DFT results

BiF₆Rb₃ (R3, #146); DFT-PBEsol; shear modulus (Hill average): 9.21 GPa; Young's modulus (Hill average): 24.51 GPa; elastic constant C11: 45.69 GPa; elastic constant C12: 26.41 GPa; elastic constant C13: 17.30 GPa; elastic constant C33: 23.27 GPa
SnPb2SiO8 (Cmmm); DFT-PBEsol; shear modulus (Hill average): 70.35 GPa; Young's modulus (Hill average): 186.3 GPa; Poisson's ratio (Hill average): 0.324; longitudinal speed of sound in a polycrystal: 5.817 km/s; transverse speed of sound in a polycrystal: 2.968 km/s; elastic Debye temperature: 433.2 K
CS₂Sc₄ (Cmmm, #65); SevenNet-l3i5 (machine-learned potential); shear modulus (Hill average): 44.40 GPa; Young's modulus (Hill average): 110.2 GPa; Poisson's ratio (Hill average): 0.241; longitudinal speed of sound in a polycrystal: 6.304 km/s; transverse speed of sound in a polycrystal: 3.683 km/s; elastic Debye temperature: 459.4 K
Al₂GaP₂Sb (Imm2, #44); PET-OMat-S (machine-learned potential); shear modulus (Hill average): 37.11 GPa; Young's modulus (Hill average): 93.76 GPa; Poisson's ratio (Hill average): 0.263; Vickers hardness (empirical estimate): 5.604 GPa; longitudinal speed of sound in a polycrystal: 5.665 km/s; transverse speed of sound in a polycrystal: 3.212 km/s
AuCa₂N (R3m, #160); DFT-PBEsol; shear modulus (Hill average): 31.40 GPa; Young's modulus (Hill average): 80.59 GPa; elastic constant C11: 101.8 GPa; elastic constant C12: 43.25 GPa; elastic constant C13: 38.42 GPa
GaNaO₄Sn (I4̄, #82); MACE-MPA-0 (machine-learned potential); shear modulus (Hill average): 20.64 GPa; Young's modulus (Hill average): 53.42 GPa; elastic constant C11: 76.42 GPa; elastic constant C12: 26.66 GPa; elastic constant C13: 34.97 GPa; elastic constant C33: 49.25 GPa
K₂O₆RuSc (Fm3̄m, #225); PET-OMAD-S (machine-learned potential); shear modulus (Hill average): 80.17 GPa; Young's modulus (Hill average): 201.6 GPa; elastic constant C11: 288.0 GPa; elastic constant C12: 63.43 GPa; elastic constant C44: 63.82 GPa; Poisson's ratio (Hill average): 0.257
LaNiTi₂ (P4/mmm, #123); PET-OMat-S (machine-learned potential); shear modulus (Hill average): 34.75 GPa; Young's modulus (Hill average): 89.49 GPa; elastic constant C11: 122.6 GPa; elastic constant C12: 45.97 GPa; elastic constant C13: 43.95 GPa; elastic constant C33: 119.2 GPa
CdS₄Te₂Zn₅ (P3m1, #156); DFT-PBEsol; shear modulus (Hill average): 24.31 GPa; Young's modulus (Hill average): 64.45 GPa; elastic constant C11: 94.75 GPa; elastic constant C12: 45.13 GPa; elastic constant C13: 38.34 GPa; elastic constant C33: 123.6 GPa
AgCl₃Sn (P1, #1); SevenNet-l3i5+D3(BJ) (machine-learned potential); shear modulus (Hill average): 3.51 GPa; Young's modulus (Hill average): 9.75 GPa; Poisson's ratio (Hill average): 0.387; longitudinal speed of sound in a polycrystal: 2.292 km/s; transverse speed of sound in a polycrystal: 0.984 km/s; elastic Debye temperature: 106.0 K
BiCsLi₂ (Pmmn, #59); SevenNet-0 (machine-learned potential); shear modulus (Hill average): 5.45 GPa; Young's modulus (Hill average): 14.22 GPa; highest zone-centre vibration of the computed cell: 354.1 cm⁻¹; Poisson's ratio (Hill average): 0.304; longitudinal speed of sound in a polycrystal: 2.096 km/s; transverse speed of sound in a polycrystal: 1.112 km/s
ordered CsCuS₀.₅Se₀.₅ (Amm2, #38); DFT-PBEsol; shear modulus (Hill average): 6.59 GPa; Young's modulus (Hill average): 17.51 GPa; Poisson's ratio (Hill average): 0.329; longitudinal speed of sound in a polycrystal: 2.505 km/s; transverse speed of sound in a polycrystal: 1.266 km/s